Simulation summary

crystal  system  theory  remark  result
amorphous In-Ga-Zn oxide (In:Ga:Zn = 1:2:1)  O atom (bonded to 3 Ga at 1.82 to 2.09 Å), defect-free, quenched sample 4  HSE06 on r2SCAN geometries  such values missed their lab check; a learned potential made the glass  oxygen-17 quadrupolar coupling C_Q 5.98 MHz
electron-impact ion-pair formation from gas-phase CF2I giving CF2⁺ and I⁻  -  CCSD(T)//ωB97X-D3(BJ)  not checked against measurements  thermodynamic threshold energy at 0 K 9.14 eV
a-HfO2 (6.7 OH/nm²)  surface O atom (bonded to 2 H and Hf; donating an H bond to Cl, donating an H bond to O; 1.1 Å below the adsorbate-free surface's top heavy atom) beside intact adsorbed MoOCl4, coverage 0.84 × 10¹⁴ cm⁻²  PBEsol ΔSCF on r2SCAN+rVV10 geometries  its lab check passed, but had no case like this; one small patch, and a learned potential made the glass; at best metastable, as a reacted form is lower; a bond of the surface opens  O 1s XPS peak position on a binding-energy scale zeroed at the adsorbate-free surface's vacuum level and calibrated with one measured line 537.35 eV; binding energy offset of the oxygen 1s photoemission peak from the substrate's own peak 2.84 eV
gas-phase reaction RuO4 + Si(NH2)(OSiH3)3 → RuO3(OSi(OSiH3)3)(NH2)  second reactant: a molecular model of an amino group on oxide; surface modeled: silicon oxynitride  PW6B95-D3(BJ) on a saddle from the learned potential OrbMol-v2  not checked against measurements; DFT didn't confirm this saddle  saddle-point electronic energy relative to the reactant asymptote on the singlet PES (step 1 of 2) 9.8 kJ mol⁻¹